α-cristobalite SiO2, neutral Si vacancy, supercell size: 24 atoms, chemical potential limit: O-rich by PBE+D3(BJ) (remark: doubtful: it includes the strain energy of another functional's geometry) -> formation enthalpy 7.27 eV
cooperite (PtS), neutral Cu interstitial defect, -1% biaxial (001) strain, 32-atom supercell, Pt-rich conditions by DFT (r2SCAN) (remark: doubtful: it includes the strain energy of another functional's geometry) -> formation enthalpy 1.94 eV
In2GaAlAs4 in P-42m, #111, neutral Ga self-interstitial, 32-atom supercell, referenced to the pure elements by DFT (LDA) (remark: doubtful: it includes the strain energy of another functional's geometry) -> formation enthalpy 2.02 eV
CaCuP in P6_3/mmc, #194, neutral Ca vacancy, 24-atom supercell, referenced to the pure elements by DFT (LDA) -> formation enthalpy 3.77 eV
VSiC2 in P3m1, #156, neutral Si vacancy (site 1 of 2), 32-atom supercell, referenced to the pure elements by DFT (PBEsol) (remark: doubtful: it includes the strain energy of another functional's geometry) -> formation enthalpy 6.25 eV
InGa2AlO6 in R3, neutral Al-on-In antisite, 40-atom cell, from the pure elements by DFT (LDA) (remark: doubtful: it includes the strain energy of another functional's geometry) -> formation enthalpy -3.32 eV
TiMo2TaS8 in Pmm2, #25, neutral S vacancy (next to 2 Mo and 1 Ti), 24-atom supercell, referenced to the pure elements by rev-vdW-DF2 (remark: doubtful: it includes the strain energy of another functional's geometry) -> formation enthalpy 2.49 eV
skutterudite LaOs4As12, neutral Os-on-As antisite, 34-atom supercell, referenced to the pure elements by PET-MAD-S 1.6 (machine-learned potential) -> formation enthalpy 2.49 eV
C15 NaPt2, neutral Pt vacancy, supercell size: 24 atoms, chemical potential limit: Pt-rich by rSCAN (remark: doubtful: it includes the strain energy of another functional's geometry) -> formation enthalpy 1.79 eV
PbSiCTe, neutral Pb vacancy in a sheet, 36-atom supercell, referenced to the pure elements by DFT (PBEsol) -> formation enthalpy 3.27 eV
TiNbRu2 in Fm-3m, #225, neutral Ru-on-Ti antisite, 32-atom supercell, referenced to the pure elements by PET-OMAD-S (machine-learned potential) -> formation enthalpy 1.58 eV
NbMoS2Se2 in P-6m2, neutral Se-on-Mo antisite, 24-atom cell, from the pure elements by optB88-vdW (remark: doubtful: it includes the strain energy of another functional's geometry) -> formation enthalpy 5.09 eV
NbW2Mo in C2/m, #12, neutral W vacancy, 32-atom supercell, referenced to the pure elements by PET-MAD-S 1.6 (machine-learned potential) -> formation enthalpy 3.36 eV
Ta5NbN6 in Pm, #6, neutral Nb-on-Ta antisite (site 3 of 5), 24-atom supercell, referenced to the pure elements by DFT (r2SCAN) -> formation enthalpy 0.00 eV
InAl5N6 in Cm, neutral Al vacancy (site 5 of 5), 36-atom cell, from the pure elements by SevenNet-l3i5 (machine-learned potential) -> formation enthalpy 9.23 eV
Hf3NbO8 in I-42m, #121, neutral O vacancy (4-fold site), 24-atom supercell, referenced to the pure elements by DFT (PBE) (remark: doubtful) -> formation enthalpy 5.02 eV
SnPt3S4Se4 in P2/m, #10, neutral Pt-on-Se antisite (next to 1 Pt and 2 Sn), 24-atom supercell, referenced to the pure elements by DFT (PBE) (remark: doubtful: it includes the strain energy of another functional's geometry) -> formation enthalpy 1.25 eV
galena (PbS) in Fm-3m, neutral Cu interstitial, 32-atom cell, Pb-rich by DFT (PBE) -> formation enthalpy 1.25 eV
SnGe5 in P3m1, #156, neutral Sn vacancy, supercell size: 24 atoms, chemical potential limit: Ge-rich by LAK (remark: doubtful: it includes the strain energy of another functional's geometry) -> formation enthalpy 2.39 eV
Ge3STe2 in Cm, #8, neutral H interstitial defect, 24-atom supercell, referenced to the pure elements by DFT (PBE) (remark: doubtful: it includes the strain energy of another functional's geometry) -> formation enthalpy 1.27 eV
Rh2Ni3Al10 in P4/mmm, #123, neutral Ni-on-Rh antisite, 30-atom supercell, referenced to the pure elements by SevenNet-l3i5 (machine-learned potential) -> formation enthalpy 1.01 eV
Ge5Si in Imm2, #44, neutral Si self-interstitial, -0.75% biaxial (001) strain, 54-atom supercell, Ge-rich conditions by DFT (PBEsol) (remark: doubtful) -> formation enthalpy 3.30 eV
TiGeCSi in P3m1, #156, neutral Ge self-interstitial, 36-atom supercell, referenced to the pure elements by DFT (PBEsol) -> formation enthalpy 1.08 eV
TeSe5 in P1, #1, neutral Se-on-Te antisite, supercell size: 30 atoms, chemical potential limit: Te-rich by PBEsol+D3(BJ) (remark: doubtful: it includes the strain energy of another functional's geometry) -> formation enthalpy 0.08 eV
WMoSe4 in P-3m1, #164, neutral W vacancy, 36-atom supercell, referenced to the pure elements by PBE+D3(BJ) -> formation enthalpy 4.92 eV
α-SnO in P4/nmm, #129, neutral Sn self-interstitial, supercell size: 32 atoms, chemical potential limit: O-rich by MACE-MPA-0 (machine-learned potential) (remark: doubtful: it includes the strain energy of another functional's geometry) -> formation enthalpy 6.29 eV
SrGe2 in P-3m1, neutral Sr interstitial, 27-atom cell, Ge-rich by DFT (PBEsol) -> formation enthalpy 4.71 eV
HfZrO4 in Pmmn, neutral Hf-on-Zr antisite, 48-atom cell, from the pure elements by DFT (r2SCAN) -> formation enthalpy -0.10 eV
Sb4Se3Te3 in P1, #1, neutral Sb vacancy (site 3 of 4), 30-atom supercell, referenced to the pure elements by PET-OMAD-S+D3(BJ) (machine-learned potential) -> formation enthalpy 1.24 eV
Ga2NAs in P-4m2, neutral As vacancy, 32-atom cell, from the pure elements by PET-MAD-S 1.6 (machine-learned potential) -> formation enthalpy -0.11 eV
alpha-Ge3N4, neutral N vacancy (site 4 of 4), supercell size: 28 atoms, chemical potential limit: Ge-rich by DFT (PBE) (remark: doubtful: it includes the strain energy of another functional's geometry) -> formation enthalpy 2.49 eV
Ge3Si3N8 in Pm, #6, neutral Ge vacancy (site 2 of 3), 42-atom supercell, referenced to the pure elements by DFT (r2SCAN) (remark: doubtful: it includes the strain energy of another functional's geometry) -> formation enthalpy 9.28 eV